DFT-LDA run on zirconium titanate (ZrTiO4) (P2_1, no. 4), (100) face, 14.5 Å film finished: mean distance to the nearest neighbour = 1.944 Å, distance between the film's outermost nuclei = 13.85 Å, shortest distance between two atoms = 1.774 Å
DFT (PBEsol) run on silver subfluoride (Ag2F) (P-3m1, no. 164), (10-10) face, 12.7 Å film finished: mean distance to the nearest neighbour = 2.374 Å, distance between the film's outermost nuclei = 11.50 Å, shortest distance between two atoms = 2.324 Å
DFT (PBEsol) run on NaCl-type holmium bismuthide, (001) face, 6.3 Å film finished: mean distance to the nearest neighbour = 3.161 Å, shortest distance between two atoms = 3.161 Å
DFT (PBEsol) run on LaCu2Ge2 (I4/mmm, no. 139), (100) face, 6.3 Å film finished: mean distance to the nearest neighbour = 2.555 Å, distance between the film's outermost nuclei = 4.492 Å, shortest distance between two atoms = 2.391 Å
DFT (PBEsol) run on GeSiO4 (P2_1/c, no. 14), (010) face, 4.3 Å film finished: mean distance to the nearest neighbour = 1.744 Å, distance between the film's outermost nuclei = 4.024 Å, shortest distance between two atoms = 1.707 Å
DFT (PBEsol) run on Co2GeSi (P2_1, no. 4), (100) face, 9.0 Å film finished: mean distance to the nearest neighbour = 2.311 Å, distance between the film's outermost nuclei = 7.654 Å, shortest distance between two atoms = 2.261 Å
DFT (PBEsol) run on Ni2GaSb (Pmn21), (100) surface, 3.7 Å film finished: mean distance to the nearest neighbour = 2.395 Å, distance between the film's outermost nuclei = 2.995 Å, shortest distance between two atoms = 2.360 Å
DFT (PBE) run on Nb2CN (P3m1, no. 156), (11-20) face, 4.9 Å film finished: mean distance to the nearest neighbour = 2.006 Å, distance between the film's outermost nuclei = 3.481 Å, shortest distance between two atoms = 1.993 Å
DFT (PBE) run on GaAl2SbAs2 (P3m1, no. 156), (11-20) face, 6.3 Å film finished: mean distance to the nearest neighbour = 2.513 Å, distance between the film's outermost nuclei = 5.009 Å, shortest distance between two atoms = 2.462 Å
DFT (PBE) run on L12 MnNi3, (111) face, 6.2 Å film finished: mean distance to the nearest neighbour = 2.491 Å, distance between the film's outermost nuclei = 4.221 Å, shortest distance between two atoms = 2.485 Å
DFT (PBE) run on ZB indium phosphide, (110) face, 10.5 Å film finished: mean distance to the nearest neighbour = 2.560 Å, distance between the film's outermost nuclei = 8.869 Å, shortest distance between two atoms = 2.537 Å
rev-vdW-DF2 run on NiPtO4 (P2/m, no. 10), 2D sheet, 2 layers finished: mean distance to the nearest neighbour = 1.924 Å, height between the outermost atoms = 6.204 Å, mean spacing of the layers = 4.266 Å
DFT (PBEsol) run on TiSnS4 (Imma, no. 74), (110) face, 10.0 Å film finished: mean distance to the nearest neighbour = 2.375 Å, distance between the film's outermost nuclei = 8.294 Å, shortest distance between two atoms = 2.274 Å
DFT (PBE) run on TaMoN2 (P-3m1, no. 164), (10-10) face, 5.0 Å film finished: mean distance to the nearest neighbour = 2.121 Å, distance between the film's outermost nuclei = 3.771 Å, shortest distance between two atoms = 2.104 Å
DFT (PBEsol) run on ScAlN2 (R-3m, no. 166), (10-10) face, 5.3 Å film finished: mean distance to the nearest neighbour = 1.901 Å, distance between the film's outermost nuclei = 5.823 Å, shortest distance between two atoms = 1.785 Å
DFT (PBE) run on TaAl (R-3m, no. 166), (10-10) face, 5.9 Å film finished: mean distance to the nearest neighbour = 2.743 Å, distance between the film's outermost nuclei = 4.550 Å, shortest distance between two atoms = 2.732 Å